formula; symmetry; case; theory; remark; result
Al2AsB2N3; Pmm2; -; r2SCAN; -; density of states within about 0.2 eV of the Fermi energy 0.171 states/eV per atom
Ge4IrPd; P4/mmm; -; BLYP; doubtful: it includes the strain energy of another functional's geometry; ΔH_f -0.1 eV/atom
Cd3Hg3Se5Te; P3m1; (10-10) plane strained biaxially by -1.5%, remaining dimensions unchanged; PET-OMat-S (machine-learned potential); without LO-TO splitting; highest phonon wavenumber at q = 0 (without LO–TO splitting) 182 cm-1
Br4Cl2CsLiSn; C2; (001) biaxial strain, ε = -2%; PET-MAD-S 1.6 (machine-learned potential); without LO-TO splitting; highest phonon wavenumber at q = 0 (without LO–TO splitting) 298 cm-1
Pt2S7Sn2Te; Cm; applied [001]–[010] shear of +3.6%; r2SCAN; -; lowest optical phonon frequency at Γ (imaginary shown as negative) 71.07 cm-1
AsBi2Ge2Mg2P; C2; -; LMBJ; -; hole effective mass m_h* harmonically averaged over directions 0.122 m_0
CdGe8Mg3; R-3m; -; r2SCAN; -; density of states within about 0.4 eV of the Fermi energy 0.205 states/eV per atom
HfAuZn2; F-43m; -; LDA; without LO-TO splitting; highest phonon wavenumber at q = 0 (without LO–TO splitting) 166 cm-1
Bi2ScAlO6; R3; +1.5% biaxial strain in the (0001) plane, other dimensions held; r2SCAN; -; ε_s 35
Cd5CuPd2; Cmmm; -; vdW-DF3-opt1; -; cell volume per atom 17 Å³ per atom
YRu2Ga2C; P4/mmm; -; r2SCAN+SOC; -; ΔH_f -0.5 eV/atom
YPbGe; Pm; -; PBEsol; doubtful; density of states within about 0.4 eV of the Fermi energy 0.482 states/eV per atom